Simulation summary

Calculations on Cu2Ni in P-3m1, no. 164 (under uniaxial strain of +2.25% in the [11-20] direction) with PBEsol yield an electronic DOS in a window of about ±0.2 eV centered on the Fermi energy of 0.600 states/eV per atom, a mean carrier speed at the Fermi energy of 4.710 10⁵ m/s, an elastic strain energy of 3.607 meV/atom and a σ (uniaxial, tension positive) of 4.255 GPa.
Calculations on Y3PTe2 in P-3m1, no. 164 with HSE06 yield an electronic DOS in a window of about ±0.2 eV centered on the Fermi energy of 0.355 states/eV per atom.
With LDA (VWN), we obtain for BiNiIn in F-43m, no. 216 (cell parameters taken from InNiSb) an electronic DOS in a window of about ±0.2 eV centered on the Fermi energy of 0.388 states/eV per atom, a mean carrier speed at the Fermi energy of 8.035 10⁵ m/s and a max. atomic spin moment m_s of 0.000 Bohr magnetons.
With rev-vdW-DF2, we obtain for Ti3C2 in R-3m, no. 166 an electronic DOS in a window of about ±0.2 eV centered on the Fermi energy of 0.519 states/eV per atom.
With WC, we obtain for L12 Ni3Cr an electronic DOS in a window of about ±0.2 eV centered on the Fermi energy of 1.225 states/eV per atom, a mean carrier speed at the Fermi energy of 1.891 10⁵ m/s, a spin polarization around the Fermi energy of 71.28 % and a max. atomic spin moment m_s of 2.158 Bohr magnetons.
Calculations on MgTiGa2 in P4/mmm with PBEsol yield an electronic DOS in a window of about ±0.2 eV centered on the Fermi energy of 0.371 states/eV per atom and a mean carrier speed at the Fermi energy of 5.314 10⁵ m/s.
With PBEsol, we obtain for Zn4PdHf in P6/mmm, no. 191 an electronic DOS in a window of about ±0.2 eV centered on the Fermi energy of 0.281 states/eV per atom, an isotropic shear modulus μ (Hill approximation) of 59.63 GPa, a Young's modulus E in the Hill approximation of 155.7 GPa, an elastic stiffness constant C11 of 233.3 GPa, an elastic stiffness constant C12 of 82.93 GPa and an elastic stiffness constant C13 of 88.79 GPa.
With LDA (VWN), we obtain for black phosphorus (P) (under uniaxial strain of -2.25% in the [100] direction) an electronic DOS in a window of about ±0.2 eV centered on the Fermi energy of 0.046 states/eV per atom.
With PBEsol+SOC, we obtain for CrCo2Al in Fm-3m (+2% biaxial strain in the (001) plane) an electronic DOS in a window of about ±0.2 eV centered on the Fermi energy of 1.041 states/eV per atom, a max. atomic spin moment m_s of 1.553 Bohr magnetons and a maximum magnitude of the site-projected orbital moment of 0.018 Bohr magnetons.
With r2SCAN, we obtain for NiTe in Cmcm, no. 63 (cell parameters taken from PtTe) an electronic DOS in a window of about ±0.2 eV centered on the Fermi energy of 0.759 states/eV per atom, a mean carrier speed at the Fermi energy of 4.115 10⁵ m/s, an isotropically averaged Drude plasma energy of 4.413 eV and a direction-averaged ρλ of 12.97 10⁻¹⁶ Ω m².
Calculations on Zn3Ba2 in Immm, no. 71 with HSE06 yield an electronic DOS in a window of about ±0.2 eV centered on the Fermi energy of 0.559 states/eV per atom.
Calculations on MoTi in Cmme, no. 67 with HSE06 yield an electronic DOS in a window of about ±0.2 eV centered on the Fermi energy of 0.889 states/eV per atom and a mean carrier speed at the Fermi energy of 4.299 10⁵ m/s.
With HSE06+D3(BJ), we obtain for Pt2TiSe4Te2 in P-3m1, no. 164 an electronic DOS in a window of about ±0.2 eV centered on the Fermi energy of 0.217 states/eV per atom, a spin polarization around the Fermi energy of 66.10 % and a max. atomic spin moment m_s of 0.303 Bohr magnetons.
Calculations on InPt2Mg in I4/mmm, no. 139 (under biaxial strain of -1.5% in the (001) plane) with r2SCAN yield an electronic DOS in a window of about ±0.2 eV centered on the Fermi energy of 0.205 states/eV per atom, a mean carrier speed at the Fermi energy of 11.78 10⁵ m/s, an elastic strain energy of 5.112 meV/atom and an average in-plane normal stress (+ tensile, − compressive) of -3.555 GPa.
Calculations on CdO in Fm-3m, no. 225 (under biaxial strain of +1.2% in the (001) plane) with WC yield an electronic DOS in a window of about ±0.2 eV centered on the Fermi energy of 0.203 states/eV per atom and a mean carrier speed at the Fermi energy of 2.276 10⁵ m/s.
Calculations on Rh2Mo in Cmcm, no. 63 with r2SCAN+rVV10 yield an electronic DOS in a window of about ±0.2 eV centered on the Fermi energy of 0.691 states/eV per atom.
With PBEsol, we obtain for W3Nb2Ta in P4/mmm, no. 123 an electronic DOS in a window of about ±0.2 eV centered on the Fermi energy of 0.665 states/eV per atom, an isotropically averaged Drude plasma energy of 8.048 eV, an unscreened plasma energy in the basal plane of 8.241 eV, a Drude ħω_p (c-axis component) of 7.648 eV, a direction-averaged ρλ of 6.846 10⁻¹⁶ Ω m² and an in-plane ρ_0 × λ (⊥ c) of 6.592 10⁻¹⁶ Ω m².
With BEEF-vdW, we obtain for MoTaSe2Te2 in P3m1, no. 156 (under biaxial strain of +0.8% in the (0001) plane) an electronic DOS in a window of about ±0.2 eV centered on the Fermi energy of 0.500 states/eV per atom, an elastic strain energy of 1.380 meV/atom and an average in-plane normal stress (+ tensile, − compressive) of 1.205 GPa.
Calculations on Ir4LaSr in F-43m, no. 216 with PBEsol+U yield an electronic DOS in a window of about ±0.2 eV centered on the Fermi energy of 1.000 states/eV per atom.
With WC, we obtain for ZrYP2 in R-3m, no. 166 an electronic DOS in a window of about ±0.2 eV centered on the Fermi energy of 0.400 states/eV per atom and a mean carrier speed at the Fermi energy of 6.061 10⁵ m/s.
Calculations on SbGa2NAs2 in Imm2, no. 44 with LDA yield an electronic DOS in a window of about ±0.2 eV centered on the Fermi energy of 0.316 states/eV per atom.
With PBEsol, we obtain for B11 TiAu in P4/nmm an electronic DOS in a window of about ±0.2 eV centered on the Fermi energy of 0.512 states/eV per atom, a mean carrier speed at the Fermi energy of 4.015 10⁵ m/s, an isotropically averaged Drude plasma energy of 4.010 eV, an unscreened plasma energy in the basal plane of 4.417 eV, a Drude ħω_p (c-axis component) of 3.036 eV and a direction-averaged ρλ of 13.82 10⁻¹⁶ Ω m².
With LDA, we obtain for Si2GeAl in Cm, no. 8 an electronic DOS in a window of about ±0.2 eV centered on the Fermi energy of 0.341 states/eV per atom and a mean carrier speed at the Fermi energy of 8.922 10⁵ m/s.
With r2SCAN+SOC, we obtain for Bi4AuIn3 in I-42m, no. 121 (cell parameters taken from In3AuSb4) an electronic DOS in a window of about ±0.2 eV centered on the Fermi energy of 0.378 states/eV per atom.
Calculations on Mo2Si3C5 in R3m, no. 160 (under biaxial strain of +2% in the (0001) plane) with HISS yield an electronic DOS in a window of about ±0.2 eV centered on the Fermi energy of 0.256 states/eV per atom, an elastic strain energy of 13.88 meV/atom and an average in-plane normal stress (+ tensile, − compressive) of 9.895 GPa.
With HSE06, we obtain for HfSTe in C2/m, no. 12 an electronic DOS in a window of about ±0.2 eV centered on the Fermi energy of 0.083 states/eV per atom.
With LDA, we obtain for AlMoB4 in Immm, no. 71 an electronic DOS in a window of about ±0.2 eV centered on the Fermi energy of 0.306 states/eV per atom.
Calculations on Al3GaPN3 in Pm, no. 6 with r2SCAN yield an electronic DOS in a window of about ±0.2 eV centered on the Fermi energy of 0.030 states/eV per atom, an isotropic shear modulus μ (Hill approximation) of 96.86 GPa, a Young's modulus E in the Hill approximation of 242.1 GPa, a Poisson's ratio (Hill) of 0.249, a Vickers hardness predicted by an empirical model of 14.63 GPa and a polycrystalline longitudinal elastic wave velocity v_l of 8.871 km s⁻¹.
With HSE06+D3(BJ), we obtain for Hf2TaSe4Te2 in P3m1 (+0.5% uniaxial strain along [1-100]) an electronic DOS in a window of about ±0.2 eV centered on the Fermi energy of 0.301 states/eV per atom, an elastic strain energy of 0.152 meV/atom and a σ (uniaxial, tension positive) of 0.500 GPa.
With WC, we obtain for TiCr5 in C2/m (-1.6% biaxial strain in the (010) plane) an electronic DOS in a window of about ±0.2 eV centered on the Fermi energy of 0.642 states/eV per atom, an elastic strain energy of 6.636 meV/atom and an average in-plane normal stress (+ tensile, − compressive) of -5.730 GPa.
Calculations on LuO in P63/mmc (on the lattice of ScO) with optB86b-vdW yield an electronic DOS in a window of about ±0.2 eV centered on the Fermi energy of 0.263 states/eV per atom.
Calculations on La2Pt2Hg in Immm (on the lattice of La2Pt2Zn) with PBEsol yield an electronic DOS in a window of about ±0.2 eV centered on the Fermi energy of 0.695 states/eV per atom.